| formula | space group | case | theory | remark | result |
|---|---|---|---|---|---|
| BaCuGe3 | I4mm | (100) surface, 9.0 Å film | TM | doubtful | N(E) within ~0.2 eV of EF 0.326 states/eV per atom |
| Zr3Fe2Au | - | film with its surfaces parallel to the (101) planes, ca. 9 Å thick, in the ordered crystal's own setting, outermost Fe sites occupied by Ru | r2SCAN meta-GGA | - | N(E) within ~0.2 eV of EF 0.659 states/eV per atom; spin polarization P close to the Fermi level 9.60 %; largest local spin magnetic moment μ_spin 2.299 μB |
| VMo4 | C2/m | (010) surface, 4.4 Å film | rev-vdW-DF2 | - | N(E) within ~0.2 eV of EF 1.214 states/eV per atom |
| orthorhombic Hf2CrN3(001) slab | Immm, #71 | film thickness 9.2 Å | HSEsol | - | N(E) within ~0.2 eV of EF 0.204 states/eV per atom; spin polarization P close to the Fermi level 15.52 %; largest local spin magnetic moment μ_spin 2.698 μB |
| Ba4PtAg2 | C2/m | (110) surface, 9.0 Å film | r2SCAN meta-GGA | - | N(E) within ~0.2 eV of EF 0.735 states/eV per atom |
| SrFeN2 | P21/c | (001) surface, 12.3 Å film | DFT-LDA | - | N(E) within ~0.2 eV of EF 0.544 states/eV per atom |
| HfNb6Mo2 | - | film with its surfaces parallel to the (001) planes, ca. 9 Å thick, in the ordered crystal's own setting, outermost Nb sites occupied by V | DFT-LDA | - | N(E) within ~0.2 eV of EF 1.221 states/eV per atom |
| tetragonal Pt4Cu(110) slab | I4/m, #87 | film thickness 12.9 Å | r2SCAN meta-GGA | - | N(E) within ~0.2 eV of EF 1.236 states/eV per atom |